## Nb (columbium) (Im-3m, no. 229), Ir impurity
r2SCAN meta-GGA results
remark: this method missed its lab check
activation energy for interstitial diffusion at equilibrium, referenced to the most stable site: 3.71 eV

## hydrogenated silicon-rich silicon nitride (SRN, a-SiN:H, H atomic fraction 13%) represented by Si$_{52}$N$_{56}$H$_{16}$, reaction Si-Si + HCl → Si-Cl + H-Si of one molecule with one Si-Si bond, at one 2.43 Å bond picked for a low transition state, with the attacked Si bonded to 1 H, 2 N and 1 Si, and the leaving Si to 3 N and 1 Si at angles of 91°, 98° and 145° to the bond, at the transition state
r2SCAN+rVV10 results
remark: the glass is a bond-switching model
partial-Hessian imaginary frequency (remaining host atoms fixed): 828 cm^-1
attacked silicon to leaving silicon distance: 2.71 angstrom
distance between the attacked Si and the Cl of the molecule: 2.88 angstrom
distance d(Cl–H) between the molecule's Cl and the H being transferred: 1.74 angstrom
distance between the leaving-group silicon and the transferring hydrogen: 1.87 angstrom

## BiSbTe$_3$ (P2/m, no. 10), Se substituting for Te, ordered-alloy host, Wyckoff position 1e, coordinated by 2 Sb and 4 Bi (mean bond length 3.23 Å)
r2SCAN+rVV10 results
Q$_{Bader}$(Se), q = 0: -0.83 e

## F-covered α-quartz SiO$_2$(0001) (9.7 F nm⁻²) with 2.8 HF nm⁻² adsorbed, in-plane supercell area: 1.44 nm2
r2SCAN+rVV10 results
remark: a rebuilt layer, which a real surface needn't reach
HOMO level of the slab's upper half relative to vacuum: -9.20 eV
lowest empty level of the top half of the slab, measured from vacuum: -2.08 eV

## TiC (titanium(IV) carbide) (Fm-3m, no. 225), Cl bound to the Ti vacancy, Cl surrounded by 5 Ti and 6 C, with matrix C pushed off the regular sites
r2SCAN meta-GGA results
remark: not checked against measurements; the lowest interstitial has a host atom off its site, which may take a high barrier to reach; the lone vacancy reconstructs, with host C displaced off the lattice sites
vacancy trapping energy of interstitial chlorine neglecting zero-point energy (positive when trapping is favorable): 4.23 eV
interstitial Cl–vacancy binding energy including zero-point energy (positive = attractive): 4.23 eV

## Be-doped Ge (Fd-3m, 3.12 at.% substitutional Be, 1.4×10²¹ cm⁻³), neutral dopants in a periodic supercell, undoped r2SCAN lattice parameters, without SOC, CBM taken at L
r2SCAN meta-GGA results
remark: not checked against measurements
penetration of the Fermi level into the valence band of the impurity-free host with as many holes in a uniform negative background: 0.723 eV

## one adsorbed aluminum atom at a step with a triangular microfacet (B type) on the (0001) surface of ruthenium
RPBE results
step-foot site energy referenced to the terrace: -0.686 eV

## tetragonal germanium(IV) oxide, As–Sb complex (As$_{Ge}$–Sb$_{Ge}$), charge 0, atom: As with 6 O at 1.91 to 2.14 Å, part of the defect
HSE06 ΔSCF on r2SCAN geometries results
remark: such values missed their lab check
As 3d core-level shift with respect to As_Ge in the +1 charge state: -2.51 eV

## reaction Si2Cl6* → 2 SiCl3* on Ni/Si-terminated NiSi(010) (axes b < a < c)
rev-vdW-DF2 results
remark: not checked against measurements
ΔE$_r$ (each adsorbed species calculated separately): -1.65 eV

## gaseous GeCl3(hfac), name: trichloro(hexafluoroacetylacetonato)germane
G0W0@ωB97X-D3(BJ)//ωB97X-D3(BJ) results
BE of occupied level 7 (levels counted from the highest, degeneracies grouped): 13.0 eV
BE of occupied level 8 (levels counted from the highest, degeneracies grouped): 13.3 eV
BE of occupied level 9 (levels counted from the highest, degeneracies grouped): 14.6 eV
BE of occupied level 10 (levels counted from the highest, degeneracies grouped): 15.3 eV
BE of occupied level 11 (levels counted from the highest, degeneracies grouped): 15.4 eV
BE of occupied level 12 (levels counted from the highest, degeneracies grouped): 15.6 eV

## ferroelectric orthorhombic hafnium(IV) oxide, Al–Ta complex (Al$_{Hf}$–Ta$_{Hf}$), charge -1, spin 1/2, about C1 symmetry, nucleus: Al with 6 O at 1.89 to 2.10 Å, part of the defect, 3.73 Å from the atom with the most spin
HSE06 hybrid DFT results
remark: the electron may be partly the host's own
Voronoi spin population of the atom: 0.000 electrons

## the gas-phase insertion BBr3 + SiHCl → BBr2SiHBrCl
collision theory for hard spheres 5 Å across results
remark: not checked against measurements; no saddle was found, and the real rate may be far lower; may be far slower at low pressure
log10 k$_∞$ at 100 °C (upper limit, k$_∞$ in cm³ molecule⁻¹ s⁻¹): -9.5
log10 k$_∞$ at 200 °C (upper limit, k$_∞$ in cm³ molecule⁻¹ s⁻¹): -9.5
log10 k$_∞$ at 300 °C (upper limit, k$_∞$ in cm³ molecule⁻¹ s⁻¹): -9.4
log10 k$_∞$ at 400 °C (upper limit, k$_∞$ in cm³ molecule⁻¹ s⁻¹): -9.4

## LaF3(0001), ligand transfer F* + AlCl3 → Cl* + AlFCl2, which hands Cl to a top La atom (originally bonded to 9 F), 1.33 nm² cell
ωB97M-V//r2SCAN+rVV10 results
remark: not checked against measurements
initial-state adsorption energy E$_{ads}$ (negative values indicate binding): -2.31 eV
energy of the separated products relative to the separated reactants: -0.45 eV
energy of the adsorbed products relative to the separated reactants, before desorption: -2.91 eV
E$_{des}$ of the gaseous product: 2.46 eV

## hydroxylated (0001) surface of α-Al$_2$O$_3$ with a bridging OH density of 15.3 nm⁻², C atom (in a molecule with no bond to the surface; bonded to 2 H, C and Ru; one of 2 alike) of intact adsorbed tricarbonyl(2,3-dimethylbutadiene)ruthenium, coverage = 0.73/nm2
HSE06 ΔSCF on r2SCAN+rVV10 geometries results
remark: not checked against measurements
core-level C 1s binding-energy shift (relative to C bonded to 2 H, C and Ru in gaseous Ru(dmbd)(CO)3): -1.29 eV

## exchange reaction WHBr$_4$(g) + SiH$_4$(g) → WH$_2$Br$_3$(g) + SiH$_3$Br(g)
PBE0-D3(BJ)//ωB97X-D3(BJ) results
remark: not checked against measurements; strong spin-orbit coupling is left out
298 K reaction enthalpy: 0.9 kJ/mol

## amorphous In-Zn oxide (In:Zn = 5:1), O atom (bonded to 4 In at 2.14 to 2.21 Å), defect-free, quenched sample 6
HSE06 on r2SCAN geometries results
remark: such values missed their lab check; a learned potential made the glass
C_Q (e²qQ/h) of ¹⁷O: 2.47 MHz